{"compound": "LuInI₆", "space_group": "C2", "method": "LDA", "remark": "doubtful: it includes the strain energy of another functional's geometry", "heat of formation [eV per atom]": -1.3}
{"compound": "Pd₂PtGe₂", "space_group": "Cmc2₁", "method": "MS-B86bl", "density of states N(E) averaged over approximately E_F ± 0.2 eV [states/eV per atom]": 0.334}
{"compound": "CoPt₅Ni₄", "space_group": "P4/mmm", "system": "zinc substituting for platinum (site 2 of 3), Zn doping level: 10%", "method": "PBEsol", "unit-cell edge length a [Å]": 2.663, "c lattice constant [Å]": 17.98, "⟨d_NN⟩ (dopant site, 12-fold coordination) [Å]": 2.608, "relative change in mean atomic volume [%]": -0.985}
{"compound": "Sr₃Ca₁₅BiTe₁₇", "space_group": "Cm", "method": "r2SCAN", "unit-cell edge length a [Å]": 15.13, "unit-cell parameter b [Å]": 13.63, "c lattice constant [Å]": 12.89}
{"compound": "Na₂CdSTe", "space_group": "P3m1", "system": "nitrogen substituting for sulfur, N doping level: 16.7%", "method": "PBEsol", "net spin magnetization integrated over the cell [μB]": 1, "largest local spin magnetic moment μ_spin [μB]": 0.683}
{"compound": "MgRhNiIn", "space_group": "F4̄3m", "method": "r2SCAN", "calculated energy gap [eV]": 0.0}
{"compound": "PtGeTe", "space_group": "Pca2₁", "method": "HSE03", "calculated minimum direct band gap [eV]": 0.738}
{"compound": "Au3Ag3Ga", "space_group": "P63/m", "system": "(10-11) surface, 7.6 Å film", "method": "PBEsol", "density of states N(E) averaged over approximately E_F ± 0.2 eV [states/eV per atom]": 0.416}
{"compound": "CrFe₂Al", "space_group": "P4/mmm", "system": "titanium substituting for chromium, 1 of 8 replaced", "method": "PBEsol", "unit-cell edge length a [Å]": 2.781, "c lattice constant [Å]": 5.708, "⟨d_NN⟩ (dopant site, 8-fold coordination) [Å]": 2.423, "relative change in mean atomic volume [%]": 1.115}
{"compound": "TiNbMoGa", "space_group": "P4mm", "method": "r2SCAN", "density of states N(E) averaged over approximately E_F ± 0.4 eV [states/eV per atom]": 0.476}
{"compound": "Y₆PAs₅", "space_group": "C2/m", "system": "neutral arsenic-site vacancy (site 3 of 3), 36-atom cell, μ_i = μ_i(pure element)", "method": "TM", "remark": "doubtful: it includes the strain energy of another functional's geometry", "defect formation energy [eV]": 3.4}
{"compound": "Hf3Si2", "space_group": "P4/mbm", "method": "r2SCAN", "density of states N(E) averaged over approximately E_F ± 0.4 eV [states/eV per atom]": 0.619}